Calculated properties

In3GaSe4 (space group R3m), Sn substituting for In (site 2 of 3), 1 in 12 by DD-r2SCANH => theoretical energy gap between occupied and unoccupied states 0.000 eV
hexagonal U3O8, Hf_U, x_Hf = 16.7% by DFT-HSE06 => theoretical energy gap between occupied and unoccupied states 2.793 eV, net spin magnetization integrated over the cell 2 Bohr magnetons, maximum local spin moment 0.836 Bohr magnetons
Sc6GaN7 (space group I4/mmm, no. 139), Mg_Sc (site 1 of 3), x_Mg = 3.33% by DFT-PBEsol => theoretical energy gap between occupied and unoccupied states 0.000 eV
SnGe (space group P21), neutral Sn vacancy (site 2 of 3), 24-atom cell by DFT (LDA) => theoretical energy gap between occupied and unoccupied states 0.000 eV
In3GaAl3P7 (space group Cm, no. 8), V_In^0 (site 1 of 3), 42-atom host supercell by GAM => theoretical energy gap between occupied and unoccupied states 0.000 eV
SrAuBiSe3 (space group P2_1/m, no. 11), V_Bi^0, 24-atom host supercell by DFT-PBEsol => theoretical energy gap between occupied and unoccupied states 0.000 eV
BaMg2FeH8 (space group P-3m1), Ga substituting for Mg, 1 in 6 by PBE0 => theoretical energy gap between occupied and unoccupied states 0.000 eV
RuAl2 (space group I4/mmm, no. 139), Si_Ru, on 1 of 9 sublattice sites by DFT-r2SCAN => theoretical energy gap between occupied and unoccupied states 0.000 eV
Ca3NSb (space group P63/mmc), Sn substituting for Sb, 1 in 6 by DD-RSH-CAM => theoretical energy gap between occupied and unoccupied states 0.000 eV
SrCuF4 (space group I4/mcm, no. 140), Li_Cu, on 1 of 4 sublattice sites by DD-RSH-CAM => theoretical energy gap between occupied and unoccupied states 2.935 eV, net spin magnetization integrated over the cell 2 Bohr magnetons, maximum local spin moment 0.917 Bohr magnetons
monoclinic GdNbO4, Eu_Gd, on 1 of 4 sublattice sites by DFT-HSE06 => theoretical energy gap between occupied and unoccupied states 3.562 eV, net spin magnetization integrated over the cell 27 Bohr magnetons, maximum local spin moment 6.940 Bohr magnetons
InGa3N2As2 (space group P3m1, no. 156), V_As^0 (next to 3 Ga and 1 In), 32-atom host supercell by DFT-HSE06 => theoretical energy gap between occupied and unoccupied states 0.000 eV
CrAs2 (space group Pnn2, no. 34), Se_As, on 1 of 24 sublattice sites by DFT-HSE06 => theoretical energy gap between occupied and unoccupied states 0.000 eV
RbKSb2S4 (space group C2, no. 5), Sn_Sb (site 2 of 2), on 1 of 8 sublattice sites by DD-r2SCANH => theoretical energy gap between occupied and unoccupied states 1.929 eV, net spin magnetization integrated over the cell 1 Bohr magnetons, maximum local spin moment 0.258 Bohr magnetons
Ba3Ru4Ga4 (space group I-42m) by DFT-HSE06 => theoretical energy gap between occupied and unoccupied states 0.000 eV
K2BC3N3 (space group Fdd2), P substituting for N (5-fold site), 1 in 12 by B3LYP => theoretical energy gap between occupied and unoccupied states 2.537 eV
MgZn3Se3Te (space group P3m1, no. 156), Bi_Te, on 1 of 4 sublattice sites by HSEsol => theoretical energy gap between occupied and unoccupied states 0.000 eV
2H-CuAlO2 (space group P63/mmc), Sb substituting for Cu, 1 in 8 by DD-PBE0 => theoretical energy gap between occupied and unoccupied states 0.000 eV
In3GaAs3Sb (space group Pm, no. 6), Hf_In (next to 2 As and 2 Sb), on 1 of 12 sublattice sites by DFT-PBEsol => theoretical energy gap between occupied and unoccupied states 0.000 eV
ZrSi3O8 (space group Cmmm, no. 65), V_O^0 (next to 3 Si), 24-atom host supercell by SCAN+rVV10 => theoretical energy gap between occupied and unoccupied states 1.507 eV
Sn3Ge2Si3 (space group Pmm2, no. 25), Cu_i^0, 32-atom host supercell by DFT-HSE06 => theoretical energy gap between occupied and unoccupied states 0.000 eV
zincblende SiC, vanadium-for-Si substitution, x_V = 6.25% by DFT-HSE06 => theoretical energy gap between occupied and unoccupied states 1.096 eV, net spin magnetization integrated over the cell 1 Bohr magnetons, maximum local spin moment 1.023 Bohr magnetons
Tl2HgGeBr6 (space group R3, no. 146), Pb_Tl (site 1 of 2), on 1 of 6 sublattice sites by DD-RSH-CAM => theoretical energy gap between occupied and unoccupied states 0.000 eV
β-CuCNS (space group R3m, no. 160), I_S, on 1 of 8 sublattice sites by TASK => theoretical energy gap between occupied and unoccupied states 0.961 eV
Hf2TiGeO8 (space group P2, no. 3), Ti_i^0, 36-atom host supercell by HISS => theoretical energy gap between occupied and unoccupied states 2.475 eV, net spin magnetization integrated over the cell 2 Bohr magnetons, maximum local spin moment 0.736 Bohr magnetons
CoAl2S4 (space group I4_1/amd, no. 141), Hg_Al, on 1 of 8 sublattice sites by optB88-vdW (remark: not the ground state; doubtful: the moment doesn't fit the electron count, so bands are partly filled on this k-mesh) => theoretical energy gap between occupied and unoccupied states 0.000 eV
LiCl2 (space group P-1), Mg substituting for Li, 1 in 8 by r2SCAN0 => theoretical energy gap between occupied and unoccupied states 3.562 eV, net spin magnetization integrated over the cell 1 Bohr magnetons, maximum local spin moment 0.482 Bohr magnetons
YPdAs (space group P31m), neutral Pd vacancy, 27-atom cell by DFT-PBEsol => theoretical energy gap between occupied and unoccupied states 0.000 eV
RbGaBiH (space group P3m1, no. 156), Sn_Bi, on 1 of 9 sublattice sites by TM => theoretical energy gap between occupied and unoccupied states 0.000 eV
NaCl-type SnSe, Nb_Sn, x_Nb = 12.5% by r2SCAN0 (remark: doubtful: the moment doesn't fit the electron count, so bands are partly filled on this k-mesh) => theoretical energy gap between occupied and unoccupied states 0.000 eV, net spin magnetization integrated over the cell 2.75 Bohr magnetons, maximum local spin moment 2.091 Bohr magnetons
Sn5GeSe6 (space group C2/m, no. 12) by HISS => theoretical energy gap between occupied and unoccupied states 0.093 eV
Sn5Ge2Si5 (space group P1, no. 1) by DFT-HSE06 => theoretical energy gap between occupied and unoccupied states 0.034 eV